Calculated properties

We ran rev-vdW-DF2 on Cd8SeSTe6 in No. 6 (remark: doubtful: it includes the strain energy of another functional's geometry) and found that its energy of mixing ΔE_mix (reference states: Cd4STe3 and Cd4SeTe3, both in space group R3m) is -0.481 meV atom⁻¹.